Calculated properties

According to optB88-vdW//rev-vdW-DF2, the elementary step *Al(CH3) + *H → *Al + *CH4 over Rh(100) (remark: this method puts whole depositions too far uphill) has a reaction energy (each species adsorbed separately) of 0.31 eV.

At the r2SCAN+rVV10 level, the etch step (*O)SiF3 + CH3F(g) → *OCH3 + SiF4(g) (CH3F breaking the last Si-O back bond; once the site has reacted with 1 HF) on F-terminated α-quartz SiO2(0001) (9.7 F/nm²) (simulation cell of 1.44 nm²) (remark: not checked against measurements; other bonds change too) shows a reaction energy (from the separated reactants to the separated products) of -0.12 eV, a reaction energy (from the separated reactants to the adsorbed products, before desorption) of -0.46 eV and a desorption energy of the gaseous product of 0.35 eV.

At the RPBE//rev-vdW-DF2 level, ring opening of adsorbed cyclo[CCHCHCHCHCH] to adsorbed CHCHCHCHCHC on the mixed Al/Ru-terminated RuAl(110) surface (remark: not checked against measurements) shows a reaction energy (each species adsorbed separately) of -0.17 eV.

At the RPBE//rev-vdW-DF2 level, the formation of C* and H* from surface-bound CH on the (111) facet of Ir with preadsorbed O at an areal density of 9.7 nm⁻² (in-plane cell area 1.03 nm²) (remark: not checked against measurements; the layer rearranges into a higher form than its reference, and a lower one may exist; the search may have missed a lower arrangement of the layer) shows a reaction energy (each species adsorbed separately) of 1.66 eV.

At the optB88-vdW//rev-vdW-DF2 level, AlH(CH3)2* → Al(CH3)2* + H* on Al/Cu-terminated η2-CuAl(001) (axes b < c < a) (remark: this method puts whole depositions too far uphill) shows a reaction energy (each species adsorbed separately) of 0.20 eV.

According to HSE06-D3(BJ)//r2SCAN+rVV10, the reaction O-H* + O-TiCl3* → (O)2TiCl2* + HCl (later ligand exchange; following O-H* + TiCl4 → O-TiCl3* + HCl; the grafted Ti is bonded to one O and two OH of the surface) on hydroxylated hexagonal La2O3(0001) surface with 10.0 OH/nm² (A = 1.20 nm² per surface cell) (remark: not checked against measurements) has a reaction energy (to the separated products) of 1.50 eV.

According to rev-vdW-DF2//r2SCAN+rVV10, the etch step (*Ge)2(*GeI)GeI → the surface without it + GeI2(g) (GeI2 leaving, with its neighbour's I; once the site has reacted with 1 I2) on adsorbate-free Ge(100)-p(2×2), buckled dimers (surface area of 1.28 nm² per cell) (remark: r2SCAN+rVV10 missed its lab check on desorption; for the first to leave a perfect terrace; its electronic state is in doubt) has a reaction energy (to the separated products) of 3.34 eV.

At the HSE06-D3(BJ)//r2SCAN+rVV10 with a ωB97M-V cluster correction level, the etch step (*Si)2SiF2 + Br(g) → (*Si)SiBrF2 + *Si• (Br• breaking the Si-Si back bond; once the site has reacted with 1 F2) on Si(111):F with one F per top Si (surface area of 1.15 nm² per cell) (remark: not checked against measurements; an adsorbed atom starts beneath the surface; the path was followed in a higher electronic state; without the halogen atom's spin-orbit coupling) shows a reaction energy (from the separated reactants to the product) of -1.52 eV.

According to RPBE//rev-vdW-DF2, the decomposition of adsorbed Ni(CH3CH(CH3)NC(CH3)NC(CH3)CH3) to an adsorbed Ni atom and adsorbed CH3CH(CH3)NC(CH3)NC(CH3)CH3 on the Al-terminated (10-11) surface of Ni2Al3 (remark: this method puts whole depositions too far uphill) has a reaction energy (each species adsorbed separately) of 0.00 eV.

According to r2SCAN on r2SCAN+rVV10 geometries, the reaction Zr-O + CH3OH → Zr-OCH3 + H-O of one molecule with one Zr-O bond in ZrO2 in the amorphous state (arithmetic mean across 3 typical bonds) (remark: the same calculation in r2SCAN+rVV10 missed its lab check on reaction energies; a learned potential made the glass; the search is unsure in glasses with a metal; many such bonds gave no path; at some sites the attacked bond doesn't fully break) has a reaction energy (from the free gas and the empty glass, negative if favourable) of 2.74 eV.

At the r2SCAN+rVV10//rev-vdW-DF2 level, cleavage of fluorine from surface-bound SiF2N(CH3)2, with SiFN(CH3)2 and F both staying adsorbed, on Mo5Si3(110) terminated by silicon (remark: not checked against measurements) shows a reaction energy (each species adsorbed separately) of 0.55 eV.

At the r2SCAN+rVV10//rev-vdW-DF2 level, the elementary step cyclo[CH2CH2CH2CH2CH]_ads → cyclo[CH2CH2CH2CHCH]_ads + H_ads at the Al-terminated NiAl(100) surface (remark: not checked against measurements) shows a reaction energy (each species adsorbed separately) of -0.48 eV.

According to optB88-vdW//rev-vdW-DF2, the reaction Al(dmap)(CH3)* → Al(CH3)* + dmap* on Al/Cu-terminated θ-CuAl2(101) (dmap: 1-dimethylamino-2-propoxide) (remark: this method puts whole depositions too far uphill) has a reaction energy (each species adsorbed separately) of 0.55 eV.

According to optB88-vdW//rev-vdW-DF2, the elementary step CH3OH* → CH3O* + H* on (CH3)3CN-covered Mo(321) with 3.0 preadsorbed (CH3)3CN per nm² (in-plane cell area 1.67 nm²) (remark: not checked against measurements; the layer has a lower arrangement that the search missed; the search may have missed a lower arrangement of the layer) has a reaction energy (each species adsorbed separately) of -1.80 eV.

According to rev-vdW-DF2//r2SCAN+rVV10, the etch step (*Ge)2GeH2 → the surface without it + GeH2(g) (GeH2 leaving; once the site has reacted with 1 H2) on (2×1) Si0.5Ge0.5(100) with one hydrogen atom chemisorbed on each atom of the surface dimers (simulation cell of 1.22 nm²) (remark: r2SCAN+rVV10 missed its lab check on desorption; one random arrangement of the alloy) has a reaction energy (to the separated products) of 3.45 eV.

According to optB88-vdW//rev-vdW-DF2, the reaction Ti(N(CH3)2)3* → Ti(N(CH3)2)2* + N(CH3)2* on Si/Ti-terminated C54-TiSi2(131) (axes a < b < c) (remark: this method puts whole depositions too far uphill) has a reaction energy (each species adsorbed separately) of -0.15 eV.

At the r2SCAN+rVV10 level, the reaction Si-O + NH3 → Si-NH2 + H-O of one molecule with one Si-O bond in Si44O66 model of amorphous SiOₓ with x = 1.5 (for one 1.64 Å bond between the attacked Si (bound to 3 O, 1 Si) and the leaving O (bound to 2 Si, bond angle 141°), selected for a low-energy transition state) (remark: this method missed its lab check on reaction energies; the glass is a bond-switching model) shows a reaction energy (from the free gas and the empty glass, negative if favourable) of 0.36 eV.

At the RPBE//rev-vdW-DF2 level, the fragmentation SiClCH3(a) → CH3(a) + SiCl(a) on (210)-oriented HfSi with silicon termination (axis convention b < c < a) (remark: not checked against measurements) shows a reaction energy (each species adsorbed separately) of 1.06 eV.

According to rev-vdW-DF2, the reaction SiH3CH3* → SiH2CH3* + H* on Mo/Si-terminated tetragonal MoSi2(110) (remark: not checked against measurements) has a reaction energy (each species adsorbed separately) of 0.03 eV.

At the optB88-vdW//rev-vdW-DF2 level, the reaction Si2H6* → SiH3SiH2* + H* on Si-terminated TaSi2(10-12) precovered with 7.9 CH3 per nm² (in-plane cell area 1.53 nm²) (remark: not checked against measurements; the surface itself rearranges; an adsorbed state may be short-lived; it may split as it lands; the layer rearranges into a higher form than its reference, and a lower one may exist; the layer has a lower arrangement that the search missed) shows a reaction energy (each species adsorbed separately) of -0.98 eV.

At the rev-vdW-DF2 on r2SCAN+rVV10 geometries level, the reaction Si-O + NH3 → Si-NH2 + H-O of one molecule with one Si-O bond in amorphous TiSi2O6 (lowest found in a search over such bonds) (remark: the same calculation in r2SCAN+rVV10 missed its lab check on reaction energies; a learned potential made the glass; the search is unsure in glasses with a metal; includes a lasting rearrangement of the glass) shows a reaction energy (from the free gas and the empty glass, negative if favourable) of -0.55 eV.

According to HSE06-D3(BJ)//r2SCAN+rVV10, the reaction O-H* + O-Ti(OMe)3* → (O)2Ti(OMe)2* + MeOH (later ligand exchange; following O-H* + Ti(OMe)4 → O-Ti(OMe)3* + MeOH; the grafted Ti is bonded to one O and one OH of the surface) on hydroxylated (001) surface of anatase TiO2, bearing 4.7 terminal OH groups per square nanometre (A = 1.28 nm² per surface cell) (remark: not checked against measurements) has a reaction energy (to the separated products, at the best site found) of 0.68 eV.

According to RPBE//rev-vdW-DF2, the reaction CH3CCH* → CH3CC* + H* on Al-terminated D023-ZrAl3(110) (remark: not checked against measurements) has a reaction energy (each species adsorbed separately) of 0.81 eV.

At the optB88-vdW//rev-vdW-DF2 level, SiH3N(C(CH3)(NCH3))(CH3)* → Me-amd* + SiH3* over NiSi(010), Ni/Si termination, axes b < a < c (Me-amd: N,N'-dimethylacetamidinate) (remark: not checked against measurements; a pose with a barely broken bond is lower) shows a reaction energy (each species adsorbed separately) of -0.92 eV.